Computed values

Cu₅Pd₄Si (P1̄); r²SCAN; ħω_p 5.26 eV; RMS Fermi velocity 7.26 ×10⁵ m/s; ρλ 13.6 ×10⁻¹⁶ Ω m²; ωp,min 4.21 eV; maximum plasma energy ħω_p 6.34 eV; product of bulk resistivity and mean free path (ρ0λ) along the optimal axis 9.66 ×10⁻¹⁶ Ω m²
CaZrTiIr2 (I-4m2); r²SCAN; ħω_p 3.52 eV; RMS Fermi velocity 3.64 ×10⁵ m/s; ρλ 16.1 ×10⁻¹⁶ Ω m²; ωp,min 3.12 eV; maximum plasma energy ħω_p 4.20 eV; product of bulk resistivity and mean free path (ρ0λ) along the optimal axis 12.1 ×10⁻¹⁶ Ω m²
Y4AlGe4 (C2/m); r²SCAN; ħω_p 2.87 eV; RMS Fermi velocity 4.14 ×10⁵ m/s; ρλ 26.8 ×10⁻¹⁶ Ω m²; ωp,min 2.51 eV; maximum plasma energy ħω_p 3.36 eV; product of bulk resistivity and mean free path (ρ0λ) along the optimal axis 20.5 ×10⁻¹⁶ Ω m²
LaMgPt (P21/m); r²SCAN; ħω_p 2.83 eV; RMS Fermi velocity 3.26 ×10⁵ m/s; ρλ 21.4 ×10⁻¹⁶ Ω m²; ωp,min 1.97 eV; maximum plasma energy ħω_p 3.69 eV; product of bulk resistivity and mean free path (ρ0λ) along the optimal axis 13.1 ×10⁻¹⁶ Ω m²